Computed values

crystal; space group; system; theory; distance between the W-S neighbours that the load stretches most (at 12.5% tensile strain) [Å]; distance between the W-S neighbours that the load stretches most (at 15% tensile strain) [Å]
WS2; P63/mmc; 2H polytype, in tension along [2-1-10], other stresses relaxed; r2SCAN+rVV10; 2.480; 2.495